[r²SCAN] MgTi2O2(PO4)2 (space group P-1): E_form = -2.87 eV atom⁻¹
[r²SCAN] Ir3Pt2B (space group R3m): ρ = 20.17 g/cm³, decomposition energy (negative if stable) = 163 meV per atom, cohesion energy = 6.47 eV atom⁻¹, total DOS at the Fermi energy = 0.81 per eV per atom
[r2SCAN+rVV10] Y2CI (space group P63/mmc): E_form = -0.97 eV atom⁻¹
[r2SCAN+rVV10] KAgO (space group I4/mmm): E_form = -0.89 eV atom⁻¹